Calculated properties

According to r²SCAN+rVV10, triclinic CuIn₃Se₅ (P1, #1) has a shear elastic modulus of 19 GPa and a Young's modulus of 48 GPa.